First-principles data

| Formula | Space group | Method | DOS within ~0.2 eV of EF [states/eV per atom] |
|---|---|---|---|
| orthorhombic V₂MoGe₆ | C222, no. 21 | r2SCAN+D3(BJ) | 0.474 |